First-principles data

| crystal | symmetry | method | result |
|---|---|---|---|
| Al3NPAs | P3m1 | DFT-PBEsol | elastic stiffness coefficient c44 36.82 GPa; Poisson's ratio (Voigt–Reuss–Hill average) 0.323; empirical Vickers hardness estimate 5.734 GPa; polycrystalline longitudinal sound velocity 6.779 km/s; transverse sound velocity v_t of the polycrystalline aggregate 3.469 km/s; Debye temperature derived from elastic moduli 444.7 K |
| Mg2HgS3 | P3m1 | MACE-MPA-0 (machine-learned potential) | elastic stiffness coefficient c44 15.90 GPa |